DFT results

rhombohedral AsCl3 (R-3) by HSE06+D3 → calculated energy gap 5.10 eV
tetragonal MgZr4N5 (I4/m) by r²SCAN+rVV10 → calculated energy gap 0.00 eV
C34H28N4 (C2/m), at 3 GPa by BEEF-vdW → calculated energy gap 0.89 eV
AgCu4NiIn2 (Pm) by SCAN → calculated energy gap 0.00 eV